formula	symmetry	case	method	remark	result
amorphous oxide of Ga and Zn in the atomic ratio 5:1	-	Ga atom (bonded to 4 O at 1.81 to 1.86 Å), defect-free, quenched sample 7	r²SCAN with semicore states	such values missed their lab check; a learned potential made the glass	C_Q (e²qQ/h) of ⁷¹Ga 9.9 MHz
amorphous oxide of In and Zn in the atomic ratio 5:1	-	O atom (bonded to 2 In and 2 Zn; 2.98 Å from the defect) at interstitial H (charge -1; as H on metal; nearest metals In at 1.8 Å, In at 2.3 Å, In at 2.5 Å, In at 3.1 Å and In at 3.1 Å)	r2SCAN	such values missed their lab check; a learned potential made the glass; usually not the lowest form at this charge; includes a lasting rearrangement of the glass; the sign means little, as η is near 1	¹⁷O quadrupolar coupling constant C_Q -2.56 MHz; η (EFG) 0.95
bare Ti(0001)	-	ordered monolayer of the thiol C10H5F17S (R-SH → RS* + ½ H2, R = 1H,1H,2H,2H-perfluorodecyl), 3.37 molecules per nm², 1 per cell	optB88-vdW on rev-vdW-DF2 geometries	not checked against measurements; r2SCAN+rVV10's magnetism here may be an artefact; without spin, though the layer may be magnetic	reaction energy per molecule relative to the uncoated surface and gas-phase molecules (negative = favorable) -3.83 eV
SiClI2(ads) → SiClI(ads) + I(ads) on Si-terminated Mo5Si3(110)	-	-	RPBE//rev-vdW-DF2	not checked against measurements	reaction energy with each species adsorbed separately -1.37 eV
reactant adduct in the vapor-phase ligand-exchange step Sc(CH3)Br2 + Al(CH3)3 → Sc(CH3)2Br + Al(CH3)2Br	-	singlet	ωB97M-V//ωB97X-D3(BJ)	not checked against measurements	enthalpy at 298 K with respect to the infinitely separated reactants -161.9 kJ/mol
monoclinic ZrO2	P2_1/c	substitutional Pd impurity at the Zr site, charge -1, spin 1/2, about C1 symmetry, nucleus: Zr with 7 O at 2.00 to 2.32 Å, 3.94 Å from the atom with the most spin	DD-PBE0 on HSE06 geometries	not checked against measurements	⁹¹Zr quadrupole coupling constant CQ -31.6 MHz
HfS2 (P-3m1) with 5.56% As substitution for S (1.7×10²¹ cm⁻³)	-	bulk layered crystal, periodic array of neutral dopants, at the undoped r2SCAN+rVV10 lattice, no spin-orbit coupling	LAK on r²SCAN+rVV10 geometries	not checked against measurements; its carriers are neither clearly free nor bound; the valence band edge is ill-defined	calculated average energy of the next-to-lowest minority-spin dopant-induced band in the gap, from the valence band edge 0.68 eV; calculated energy of the bottom of the second-lowest minority-spin in-gap impurity band above the valence-band maximum 0.18 eV; calculated top of the second-lowest in-gap impurity band (minority spin) vs. VBM 1.08 eV; fractional occupancy of the second-lowest impurity band in the band gap, minority spin 6 %; localization on As of the next-to-lowest minority-spin impurity band in the gap 34 %; neighbor-atom character around As of the second-lowest in-gap impurity band in the minority-spin channel 28 %
wurtzite GaN alloyed with Gd at 33.3% of the cation sites	-	(0001) film at 0% biaxial strain, one quasi-random Ga32Gd16N48 cell, uniform polarization reversal through the layered hexagonal structure	r²SCAN+rVV10	not checked against measurements	ΔEsw (switching barrier) 353.4 meV per formula unit; relative energy of the reversed state (initial state = 0, dopants not redistributed) 0.9 meV per formula unit
α-Ga2O3 (R-3c) with In on 1.56% of the Ga sites (6.5×10²⁰ cm⁻³)	-	periodic array of neutral dopants, at the undoped r2SCAN lattice, no spin-orbit coupling	LAK on r²SCAN geometries	not checked against measurements	ratio of doped to pristine conduction band velocity where EF would lie with one electron per dopant, corrected for the array's zone folding 1; unfolded CB spectral weight at EF assuming 1 e⁻ per dopant 100 %; In character of the conduction band at the Fermi level corresponding to one electron per dopant 1.5 %; replaced-atom character of the undoped conduction band at the energy corresponding to a filling of one electron per dopant 0.9 %
gaseous Ru(NH2)(hfac)(CO)2⁻	-	doublet, anion of: amidodicarbonyl(hexafluoroacetylacetonato)ruthenium	ωB97X-D3(BJ)	-	net atomic charge of ruthenium in the Hirshfeld scheme 0.32 e; stockholder (Hirshfeld) charge on the amido ligand -0.33 e; Hirshfeld charge of the hexafluoroacetylacetonato ligand -0.60 e; Hirshfeld q_min(CO ligand) -0.21 e; highest net charge on an individual carbonyl ligand from Hirshfeld population analysis -0.19 e; Hirshfeld spin on Ru 0.89
B on Si's site with added H near the interface of pseudomorphic Si0.75Ge0.25 on Si(001)	-	3.4 Å into the Si0.75Ge0.25 from interface 1	TASK	one site in one model; one charge is only metastable; the passivant doesn't stay bonded at the defect; its rebonding leaves an atom further out short of a bond; the same calculation in HSE06 missed its lab check	thermodynamic charge-state transition energy (0/-1) from the valence band top of Si0.75Ge0.25 1.57 eV
Mn substituting Co at the coincidence heterointerface of B20-structure CoSi(001) with O-terminated α-quartz SiO2(0001)	-	one solute atom per 1.54 nm², matched at 8:7 surface cells, rotated by 0°, SiO2 strained by 2.9% and 1.8%	PBEsol	the same calculation in r2SCAN missed its lab check; an idealized interface, with no sites tried inside the SiO2; the partner has distorted; the host has moments that may be an artifact; the interface was relaxed in a higher electronic state; the conductor would break within itself first; the fracture surfaces are metastable; the bare oxygen-rich face may have a lower form	Rice-Wang embrittlement energy per solute atom, signed negative for embrittlers and positive for cohesion enhancers, solute ending up on the CoSi fracture surface 0.21 eV
atomic I adsorbed on Ni/Si-terminated NiSi(111) precovered with 1.3 iPr-amd per nm²	-	1.54 nm² cell, iPr-amd: N,N'-diisopropylacetamidinate	rev-vdW-DF2	the layer rearranges into a higher form than its reference, and a lower one may exist	Bader net charge Q_ads -0.49 e; change in work function due to adsorption 0.11 eV; highest harmonic vibrational frequency of the adsorbate 114 cm⁻¹
Si	Fd-3m	undissociated screw dislocation with interstitial La at its core,, Burgers vector 1/2⟨110⟩, line along ⟨110⟩, core structure: glide set, reconstructed with a double period, one defect per 15.4 Å of line	HSE06 on r²SCAN geometries	the same calculation in r2SCAN missed its lab check; the clean core has a lower form, which was corrected for	segregation energy to the dislocation for charge state +1, sign chosen so that positive means attraction 3.41 eV; segregation energy to the dislocation for charge state 0, sign chosen so that positive means attraction 3.37 eV
low-density a-InGaZnO4 model with ρ = 5.53 g·cm⁻³	-	Ga atom (bonded to 4 O; 3.05 Å from the defect) at an O vacancy with one H 4.3 Å away (charge +1; as H on metal; the missing O was bonded to 3 Ga and 1 Zn; the metals nearest to the vacant site are Ga at 2.1 Å, Zn at 2.2 Å, Ga at 2.4 Å, Ga at 2.5 Å and Ga at 3.1 Å)	r2SCAN	such values missed their lab check; a learned potential made the glass; the structure isn't a minimum in HSE06	C_Q (e²qQ/h) of ⁷¹Ga 14.5 MHz; η (EFG) 0.49
hydroxylated α-Al2O3(0001), with 15.3 bridging OH per nm²	-	reaction O-H* + O-Al(acac)2* → (O)2Al(acac)* + Hacac (later ligand exchange; following O-H* + Al(acac)3 → O-Al(acac)2* + Hacac; the grafted Al is bonded to one O and two OH of the surface), 1.37 nm² cell	r²SCAN+rVV10	-	zero-point energy correction to the activation energy -0.03 eV; zero-point contribution to the reaction energy, products at infinite separation -0.02 eV
ordered Hf0.5Zr0.5O2	Pc	La–H defect pair (La_{Zr}–H_{i}), polar orthorhombic phase, Hf and Zr in alternate (001) planes, charge -1, spin 1/2, about C1 symmetry, nucleus: Hf with 7 O at 2.04 to 2.25 Å, 3.46 Å from the atom with the most spin	r²SCAN on HSE06 geometries	hardly checked against measurements for such a metal; this charge is never the stable one; the isotropic part lacks core polarization	¹⁷⁷Hf isotropic hyperfine parameter a_iso 9.27 MHz; dipolar ¹⁷⁷Hf hyperfine coupling constant T (A∥ = a_iso + 2T) -0.40 MHz
second intermediate on the aqueous HF + H3O⁺ pathway for breaking the Si-Ge bond of the Si(GeH3)2(OH)-GeH3 cluster representing SiGe	-	3 further explicit waters, etchant at 1 mol/L, its parts already together, associative path; at this point: with the bond broken and a new group on the center	ωB97M-V/SMD//B3LYP-D4	-	IAO partial charge of the central Si 1.12 e; leaving Ge atom charge (IAO) -0.30 e; Si-F Wiberg bond order (new bond) 0.56
ZrSiO4	I41/amd	P on Si's site, net spin 1 μB at charge 0 and 0 μB at charge -1, in a metastable form at charge 0	HISS	one charge is never the lowest (negative U); it has rearranged away from the named sites	ΔQ in the one-dimensional configuration coordinate diagram (0/-1) 7.28 amu^½ Å; largest atomic displacement between the 0 and -1 charge states 0.99 angstrom
adsorbate-free Ru(0001)	-	band of the scissor of CH2 bonded to C and two Ru (2 modes per cell) at the reacting site after the step Et* → CH2=CH2* + H* (earlier: Et is adsorbed alone), 1.0 nm² cell	rev-vdW-DF2	such values missed their lab check in r2SCAN+rVV10; the product may have lower forms	intensity-weighted band center in the harmonic approximation 1389 cm⁻¹
the gas-phase abstraction Si(CH3)3(N(CH3)2) + O → Si(CH3)3(N(CH2)(CH3)) + OH	-	-	ωB97X-D3(BJ)	-	length of the first reactant's carbon–hydrogen bond undergoing reaction 1.10 angstrom; Mayer bond order of the first reactant's reacting carbon–hydrogen bond 0.96; Hirshfeld partial charge on C at the reaction center of the first reactant -0.07 e
rutile GeO2	-	substitutional Mn impurity at the Ge site, charge 0, spin 3/2, about D2h symmetry, nucleus: Ge with 6 O at 1.87 to 1.91 Å, 3.43 Å from the atom with the most spin, mean of 4 alike	PBEsol on HSE06 geometries	-	⁷³Ge NQCC (eQV_zz/h) 16.0 MHz; net spin within the atom's Voronoi cell 0.002 electrons
N vacancy with added H near the Si3N4/Si(001) interface	-	3.7 Å into the amorphous Si3N4 from interface 1	TASK	one site in one model; one charge is only metastable; the glass itself may hold the carrier; the passivant doesn't stay bonded at the defect; its depth differs with its charge; the same calculation in HSE06 missed its lab check	+2/0 CTL with respect to the VBM of Si -0.47 eV; +1/0 CTL with respect to the VBM of Si -0.92 eV
N on O's site in amorphous Ga-Zn oxide (Ga:Zn = 1:1)	-	at an O site originally bonded to Ga at 1.85 Å, Ga at 1.89 Å, Zn at 1.97 Å, Fermi level at the conduction band minimum, against ½N2 and ½O2	DD-PBE0	a learned potential made the glass; not checked against measurements, and a related check on crystals missed; one site in one model	formation energy in charge state +1 6.94 eV
the second transition state in the aqueous cleavage of the Si-P bond of SiF3-PH2 (a cluster model of phosphorus-doped silicon) by water	-	3 further explicit waters, in pure water, associative path; at this point: H transfer	B3LYP-D4/C-PCM	-	interatomic distance r(Si-P) for the bond to the departing group 2.263 angstrom; magnitude of the imaginary frequency ν‡ 481 cm⁻¹
oxygen vacancy (V_O) in the vicinity of the β-Ga2O3(-201)/amorphous SiO2 interface	-	0.9 Å into the β-Ga2O3 from interface 2, at a site bonded to 3 Ga	HSE06	one site in one model; not converged with the cell's size; this method missed its lab check	charge transition level (CTL) +2/0 with the β-Ga2O3 VBM set to zero 2.41 eV; transition level below conduction band of β-Ga2O3 (+2/0) 1.78 eV; defect level (+2/0) above EV of a-SiO2 2.78 eV; CTL (+2/0) depth below the a-SiO2 CBM 4.69 eV
reaction TiCpCl3* → TiCpCl2* + Cl* on Al-terminated Al3Ti(110) precovered with 7.1 CH3 per nm²	-	1.4 nm² cell	harmonic transition-state theory on optB88-vdW//rev-vdW-DF2	the same calculation in rev-vdW-DF2 missed its lab check on clean surfaces' barriers; the layer has a lower arrangement that the search missed; the saddle has no imaginary mode on a rigid slab; the program warned about an electronic state; the search may have missed a lower arrangement of the layer; the layer is metastable; may be too fast, as any rise to the separated fragments isn't counted	log10(sr) at 300 °C, with sr the reactive sticking coefficient without blocking by the layer -7.9
In-Ga-Zn oxide (amorphous, 2:3:1 metal atomic ratio)	-	O atom (bonded to 1 In and 2 Ga; 3.59 Å from the defect) at interstitial H (charge +1; as a hydroxyl; nearest metals Ga at 2.5 Å, In at 2.6 Å, In at 2.8 Å, In at 2.8 Å and In at 3.1 Å)	r2SCAN	not checked against measurements; a learned potential made the glass; without the cell's charged background, about 0.2 eV higher per unit of positive charge; with the core hole its sign may differ	ΔEB(O 1s, initial state) with respect to the pristine-film O average -0.05 eV; defect-induced initial-state shift in the O 1s binding energy of the same atom -0.12 eV
monoclinic HfO2	P21/c	Al on Hf's site next to Al on Hf's site, net spin 0 μB at charge 0 and 1 μB at charge -1, in a metastable form at charge -1	HISS	a lower electronic state was found; one charge is never the lowest (negative U); one vibration describes it poorly; from an extrapolated curve; such values missed their lab check	SHR in charge state -1, from the geometry of charge state 0 150
N at the Σ7 (111) twist grain boundary of fcc Cu	-	interstitial, 0.86 solute atoms per nm²	LAK + Landauer transport	the same calculation in r2SCAN missed its lab check on pure metals' clean boundaries; the solute changed the boundary's structure; may not be converged	additional specific resistance due to the solute 0.097 fΩ m²; ASR (area-specific resistance) 0.202 fΩ m²; average reflection probability R 18.4 %; areal Landauer conductance 0.9106 ×10¹⁵ S/m²
SiH3(NMe2) adsorbed on bare RuO2(110)	-	coverage 0.85 per nm², intact	r²SCAN+rVV10	the slab's magnetism is unchecked; the slab's magnetism is probably much exaggerated; at best metastable, as a reacted form is lower in r2SCAN+rVV10	sum of the net atomic Bader charges over the adsorbate 0.29 e; adsorbate-induced work function change -0.95 eV; absolute net spin population of the adsorbate from Hirshfeld analysis 0.00 μB
Pt	Fm-3m	bound vacancy–bromine pair, vacancies in equilibrium, under 1 bar each of HBr and H2, if no compound forms	r2SCAN	not checked against measurements; run without spin, though r2SCAN would give the crystal moments	log₁₀ solubility of Br (Br/host atomic ratio) at 100 °C -49.9; log₁₀ solubility of Br (Br/host atomic ratio) at 400 °C -29.3; log₁₀ solubility of Br (Br/host atomic ratio) at 800 °C -19.6